First-principles data

HSE predicts that InGa6P7 (R3m) has a calculated largest spacing between adjacent energy levels near the Fermi level of 1.989 eV and a calculated gap between the highest occupied and lowest unoccupied levels of 1.989 eV. r²SCAN gives the neutral Te vacancy (site 3 of 5) in Pt4TiSe5Te5 (No. 156) (45-site supercell, all Δμ = 0 relative to the elemental phases) (remark: doubtful: it includes the strain energy of another functional's geometry) a formation energy of 1.3 eV. PBEsol+DMFT predicts that Fe replacing S (site 1 of 3) in ZrS3 (No. 11) (2.78% Fe-doped) has a largest screened d-shell local moment in the paramagnetic phase of 2.312 μB and a highest instantaneous on-site magnetic moment of the d electrons of 2.581 μB. r2SCAN+rVV10+SOC gives ReTl2Br6 (No. 12) (remark: not the ground state) a largest local magnetic moment (spin contribution) of 2.380 μB and a largest absolute orbital contribution to an atom's magnetic moment of 0.011 μB. LDA predicts that TiSn2S6 (P-31m) (remark: doubtful: the cell and its end members may not have kept one structure) has a ΔH_mix relative to SnS2 (P-3m1) and TiS2 (P-3m1) of 98.44 meV/atom. PBEsol+DMFT gives HfZrTiPtAu2Al3 (Pm) a calculated band gap of 0.0 eV. HSE predicts that FeLiCs2Cl6 (No. 225) (remark: not the ground state) has a largest local magnetic moment (spin contribution) of 4.196 μB. LDA gives a neutral La-on-Na antisite (site 2 of 2) in KNa2LaCl6 (R3) (30-atom cell, from the pure elements) (remark: doubtful: it includes the strain energy of another functional's geometry) a formation energy of 1.5 eV.